DFT results

A thin film exposing the (110) face of VCo (about 10 Å thick, with Cu for the outermost Co) was studied in DFT (PBEsol), where its calculated bandgap energy equals 0.00 eV.
Al<sub>4</sub>CaSr<sub>3</sub>O<sub>10</sub> (space group P1) was studied in TPSSh, where its calculated bandgap energy equals 4.34 eV.
In<sub>4</sub>V (space group Im-3m) was studied in PBEsol+DMFT, where its calculated bandgap energy equals 0.00 eV.
Within r²SCAN0, HgZn<sub>4</sub>SeTe<sub>4</sub> (space group Cm) is found to have a calculated bandgap energy of 1.68 eV.
BiZnSrF (space group P4/nmm) was studied in HSE06 hybrid DFT, where its calculated bandgap energy equals 0.46 eV.
A 2D slab of Sn<sub>2</sub>Zr<sub>2</sub>S<sub>7</sub>Se (space group Pm) (1 layer) was studied in r²SCAN+rVV10, where its calculated bandgap energy equals 0.64 eV.
Within rVV10, a sheet of ScInSnF6 (space group P3) (1 layer) is found to have a calculated bandgap energy of 4.00 eV.
Within rMS-RPBEl, the (100) surface plane of AlRh<sub>2</sub>Mg<sub>2</sub> (space group P4/mbm) (6.3 Å film) is found to have a calculated bandgap energy of 0.00 eV.
Within HSE06 hybrid DFT, TiBaS<sub>4</sub> (space group C2/c) is found to have a calculated bandgap energy of 2.31 eV.
CdBe<sub>4</sub>Te<sub>5</sub> (space group I-4m2) was studied in HSE06 hybrid DFT, where its calculated bandgap energy equals 2.46 eV.
Within r2SCAN meta-GGA, CaNiGa4 (space group Pmma) is found to have a calculated bandgap energy of 0.00 eV.
Within HSE12, the (010) surface plane of Sn<sub>4</sub>Cu<sub>2</sub>Ni (space group C2/m) (10.3 Å film) is found to have a calculated bandgap energy of 0.00 eV.
Within MS1, Pd<sub>2</sub>Sr<sub>3</sub>As<sub>3</sub> (space group Cmcm) is found to have a calculated bandgap energy of 0.00 eV.
CoTi<sub>3</sub>Zr<sub>3</sub>S<sub>2</sub> (space group P-62m) was studied in DFT-LDA, where its calculated bandgap energy equals 0.00 eV.
In<sub>4</sub>Ag<sub>4</sub>TeSe<sub>7</sub> (space group P1) was studied in r2SCAN meta-GGA (remark: doubtful: the gap is so narrow that the bands may be crossed or inverted), where its calculated bandgap energy equals 0.07 eV.
The (11-20) surface plane of ZnIr<sub>3</sub> (space group P-6m2) (8.2 Å film) was studied in HSE06 hybrid DFT, where its calculated bandgap energy equals 0.00 eV.
The (100) surface of Mg2Zn2Al (space group P4/mbm) (13.2 Å film) was studied in HSE06 hybrid DFT, where its calculated bandgap energy equals 0.00 eV.
The (100) surface plane of AuNi<sub>2</sub>Zr<sub>2</sub> (space group P4/mbm) (10.4 Å film) was studied in vdW-DF-cx, where its calculated bandgap energy equals 0.00 eV.
The (110) surface plane of ZnAgAu<sub>2</sub> (space group P4/mmm) (10.4 Å film) was studied in DFT (PBEsol), where its calculated bandgap energy equals 0.00 eV.
The (001) surface plane of Ga<sub>4</sub>Au<sub>2</sub>Sc<sub>3</sub> (space group C2/m) (7.3 Å film) was studied in HSE06 hybrid DFT, where its calculated bandgap energy equals 0.00 eV.
Sn<sub>2</sub>W<sub>2</sub>Te<sub>3</sub>S<sub>5</sub> (space group P1) was studied in HSEsol, where its calculated bandgap energy equals 0.00 eV.
Within r2SCAN meta-GGA, the (010) surface plane of PtNa<sub>2</sub>S<sub>2</sub> (space group Immm) (16.5 Å film) is found to have a calculated bandgap energy of 0.21 eV.
The (100) surface of Fe2TlS2 (space group I4/mmm) (7.3 Å film) was studied in HSE06 hybrid DFT, where its calculated bandgap energy equals 0.00 eV.
Within r2SCAN meta-GGA, the (110) surface plane of AgKCsSb (space group Ama2) (12.8 Å film) (remark: doubtful: the gap is so narrow that the bands may be crossed or inverted) is found to have a calculated bandgap energy of 0.04 eV.
A thin film exposing the (110) face of MnW<sub>2</sub>Ti (about 9 Å thick, with Hf for the outermost Ti) was studied in DFT-LDA, where its calculated bandgap energy equals 0.00 eV.
Within rVV10, a 2D slab of ZrTe<sub>2</sub> (space group R-3m) (2 layers) is found to have a calculated bandgap energy of 0.00 eV.
Au<sub>3</sub>CuTiZr (space group Imm2) was studied in BEEF-vdW, where its calculated bandgap energy equals 0.00 eV.
Within HSE06 hybrid DFT, a thin film exposing the (001) face of MgAs<sub>2</sub> (about 8 Å thick, with Bi for the outermost As) is found to have a calculated bandgap energy of 1.47 eV.
The (001) surface of Mg2GaAl2 (space group P2/m) (13.8 Å film) was studied in r²SCAN+D3(BJ), where its calculated bandgap energy equals 0.00 eV.
Within r2SCAN meta-GGA, the (101) surface plane of Cu<sub>2</sub>La<sub>2</sub>Mg (space group P4/mbm) (5.2 Å film) is found to have a calculated bandgap energy of 0.00 eV.
A thin film exposing the (100) face of MnGe<sub>4</sub>Se<sub>5</sub> (about 9 Å thick, with Pb for the outermost Ge) was studied in PBEsol+DMFT, where its calculated bandgap energy equals 0.98 eV.
SrPd4Si4 (space group I4/m) was studied in r²SCAN+rVV10, where its calculated bandgap energy equals 0.00 eV.